Simulation summary

Task: estimate the DD-PBE0 on HSE06 geometries result for a Sc–Cu defect pair (Sc<sub>Hf</sub>–Cu<sub>i</sub>) in m-HfO<sub>2</sub> (+1 charge state, S = 1/2, symmetry close to C1).
Answer: total copper spin population 0.63 electrons, total hafnium spin population 0.00 electrons, total oxygen spin population 0.38 electrons and total scandium spin population -0.01 electrons

Task: estimate the PBEsol on HSE06 geometries result for Ge on Si's site next to interstitial Cu in diamond cubic Si in Fd-3m (charge 0, spin 1/2, about C2v symmetry) (remark: probably depends on the cell's size).
Answer: total copper spin population 0.09 electrons, total germanium spin population 0.01 electrons and total silicon spin population 0.90 electrons

Q: What does r2SCAN on HSE06 geometries give for Cu on Hf's site in HfSiO4 in I41/amd (charge -1, spin 1, about C2v symmetry)?
A: The total copper spin population is 1.03 electrons, the total hafnium spin population is 0.00 electrons, the total oxygen spin population is 0.95 electrons and the total silicon spin population is 0.01 electrons.

Q: What does HSE06 give for a Mg–Cu defect pair (Mg<sub>Si</sub>–Cu<sub>i</sub>) in alpha-quartz SiO<sub>2</sub> in No. 154 (+2 charge state, S = 3/2, symmetry close to C1)?
A: The total copper spin population is 0.77 electrons, the total magnesium spin population is 0.00 electrons, the total oxygen spin population is 2.26 electrons and the total silicon spin population is -0.02 electrons.